Computed values

GGA-PBEsol run on MnPd3Al4 (space group P4/mmm, #123), (110) face, slab thickness = 8.4 Å finished: work function = 4.81 eV
HSE12 run on MoRh2 (space group Cmcm, #63), neutral O in an interstitial position, simulation box of 36 atoms finished: density of states within about 0.4 eV of the Fermi level = 0.474 states/eV per atom
LDA run on Ca2AuO2Br (space group R-3m, #166), neutral H in an interstitial position, 24-atom supercell, referenced to the pure elements (remark: doubtful: it includes the strain energy of another functional's geometry) finished: formation energy = 0.74 eV
r²SCAN run on Cu2Al2S3Te (space group C2, #5), Sb atom occupying a Te lattice site, substituted fraction x = 1/4 finished: substitution energy = 1.55 eV
GGA-PBEsol run on Sc4BiTe3 (space group Pmmm, #47) finished: volume = 24.9 Å³/atom
r2SCAN+D3(BJ)-ATM run on Ga6Se5S, free-standing 2D crystal (remark: doubtful) finished: electron affinity = 3.61 eV
HSE run on Ni2PtF8 (space group C2/m), (001) surface, 12.5 Å film (remark: not the ground state) finished: largest spin moment on one atom = 1.802 μB
PBEsol+D3(BJ) run on Mg2ZnO3 (space group Cmc21, #36), (110) face, slab thickness = 9.8 Å finished: ionization potential = 5.93 eV
PBEsol+DMFT run on Ti3V2CrC6 (space group C2/m, #12), Sc atom occupying a Ti lattice site (site 1 of 2), substituted fraction x = 1/6 finished: largest lasting moment of a d shell in the paramagnet = 0.500 μB, largest instantaneous moment of a d shell = 1.946 μB
r²SCAN run on CsBi2Br7 (space group P-1), neutral Br interstitial, 40-atom cell finished: net spin moment of the cell = 1 μB, largest spin moment on one atom = 0.479 μB
HSE run on zinc-blende beryllia finished: lattice constant a = 3.788 Å, density = 3.055 g/cm³, mean distance to the nearest neighbour = 1.640 Å, shortest distance between two atoms = 1.640 Å [experiment: BeO (P63mc): density = 3.03 g/cm³ (293 K)]
MACE-MPA-0 (machine-learned potential) run on HfNb2VC4 (space group I4/mmm, #139) finished: volume = 11.1 Å³/atom
r²SCAN run on YRuSn3 (space group I4mm, #107), (100) face, slab thickness = 7.0 Å (remark: doubtful: the cell's symmetry or starting geometry may have kept it from a lower structure) finished: density of states within about 0.2 eV of the Fermi level = 0.668 states/eV per atom
LDA run on PtSnNb2S8 (space group Pm, #6), free-standing 2D crystal, layer count 1 finished: calculated band gap = 0.00 eV
GGA-PBEsol run on CaMgAuIn (space group Cmc21, #36), (110) face, slab thickness = 8.2 Å finished: work function = 3.97 eV
HSE run on In4Al4As5Sb3 (space group Cm, #8) finished: calculated widest gap near the Fermi level = 0.713 eV, calculated gap between filled and empty levels = 0.713 eV
HSE03 run on Sr6RhSb2 (space group P-62m, #189), (10-10) face, slab thickness = 22.5 Å finished: calculated band gap = 0.00 eV
r²SCAN run on Sc5SbTe4 (space group I4/m, #87), neutral vacancy on the Sc sublattice (next to 2 Sb and 4 Te), simulation box of 30 atoms finished: mean outward shift of the defect site's first shell of neighbours = -0.023 Å, largest shift of a host atom = 0.045 Å
MACE-MPA-0 (machine-learned potential) run on SrPd2GeP (space group I4mm), neutral P vacancy, 25-atom cell, from the pure elements finished: formation energy = 1.59 eV
HISS run on Ti4PbSiN2 (space group P2/m) (remark: doubtful: the cells may differ in a second way, such as a distortion that only some of them made, so their differences needn't come from the stated change) finished: density of states within about 0.4 eV of the Fermi level = 0.337 states/eV per atom, energy of mixing from Ti2PbN and Ti2SiN in the R-3m structure = 36.48 meV/atom
optB86b-vdW run on Cu2Al3 (space group P-3m1, #164), Ir atom occupying an Al lattice site (11-fold site), substituted fraction x = 1/18 (remark: doubtful: it includes the strain energy of another functional's geometry) finished: substitution energy = -1.38 eV
PBEsol+DMFT run on Y2Fe3Si (space group P63/mmc, #194) finished: largest lasting moment of a d shell in the paramagnet = 1.183 μB, largest instantaneous moment of a d shell = 2.077 μB, mass enhancement of the quasiparticles = 2.838
r2SCAN-L run on Mg4Pt2PdAu (space group R-3m, #166), Ag atom occupying a Pt lattice site, substituted fraction x = 1/8 (remark: doubtful: it includes the strain energy of another functional's geometry) finished: substitution energy = 1.40 eV
WC run on WNbCo3Al3 (space group P4mm, #99) finished: density of states within about 0.4 eV of the Fermi level = 0.882 states/eV per atom